First-principles data

- A-lanthana, Ge–Ge defect pair (Ge_La–Ge_La), in its lowest form at each charge: HSE06 (remark: it may have changed its form; not checked against measurements) change in defect formation energy at -2% biaxial strain in the (001) plane for charge state -2, with the Fermi level at the VBM -297 meV
- 4H-silicon carbide, B–S defect pair (B_C–S_C), in its lowest form at each charge: HSE06 (remark: a charge isn't stable at this strain; not checked against measurements) change in defect formation energy at -2% biaxial strain in the (001) plane for charge state -1, with the Fermi level at the VBM 793 meV